DFT results

According to r2SCAN, Hf3Ni4As4 [I-42m] has an avg. Bader charge (Hf) of 1.70 e, an avg. Bader charge (Ni) of -0.46 e and an avg. Bader charge (As) of -0.82 e. At the r²SCAN+rVV10 level, cubic K$_{2}$CsSb shows an avg. Bader charge (Cs) of 0.62 e, an avg. Bader charge (K) of 0.71 e and an avg. Bader charge (Sb) of -2.05 e. According to r2SCAN, tetragonal ZnRh$_{9}$Mo$_{2}$ [P4/mmm, #123] has an avg. Bader charge (Mo) of 1.07 e, an avg. Bader charge (Rh) of -0.29 e and an avg. Bader charge (Zn) of 0.49 e. According to r²SCAN+rVV10, triclinic Mn$_{3}$GeS$_{7}$ [P1, #1] has an avg. Bader charge (Mn) of 1.29 e, an avg. Bader charge (Ge) of 1.38 e and an avg. Bader charge (S) of -0.75 e. At the r2SCAN level, monoclinic TmTb$_{2}$Na$_{3}$S$_{6}$ [C2/m, #12] shows an avg. Bader charge (Na) of 0.87 e, an avg. Bader charge (Tb) of 1.96 e, an avg. Bader charge (Tm) of 1.98 e and an avg. Bader charge (S) of -1.42 e. According to r2SCAN, tetragonal Ir$_{5}$Ti$_{4}$Y [P4/mmm, #123] has an avg. Bader charge (Y) of 1.61 e, an avg. Bader charge (Ti) of 1.58 e and an avg. Bader charge (Ir) of -1.58 e. According to r2SCAN, monoclinic Ir$_{2}$BaSi$_{9}$ [C2/c, #15] has an avg. Bader charge (Ba) of 1.32 e, an avg. Bader charge (Ir) of -1.65 e and an avg. Bader charge (Si) of 0.22 e. According to r2SCAN, hexagonal SnMgSc$_{4}$C$_{2}$ [P$\bar{6}$m2, #187] has an avg. Bader charge (Sc) of 1.57 e, an avg. Bader charge (Mg) of -0.69 e, an avg. Bader charge (Sn) of -1.05 e and an avg. Bader charge (C) of -2.27 e.